Calculated properties

Compound & System & Method & Remark & Result \\
\hline
OH adsorbed on a bare NiAl(110) slab & non-dissociative adsorption, θ = 1.08 nm⁻² & RPBE & - & shortest interfacial O-Al bond, adsorbate O to substrate Al 1.97 Å \\
acac adsorbed on Al-terminated θ-CuAl2(001) precovered with 10.9 O per nm² & 1.83 nm² cell, acac: acetylacetonate & rev-vdW-DF2 & the surface itself rearranges; the layer rearranges into a higher form than its reference, and a lower one may exist; an adsorbed state may be short-lived; the layer has a lower arrangement that the search missed & nearest-neighbour O_ads–Al_surf distance 1.84 Å; nearest-neighbour C_ads–Al_surf distance 2.04 Å; r_max(C–C), adsorbate-internal bonds 1.55 Å; longest intra-adsorbate C-O bond length 1.51 Å \\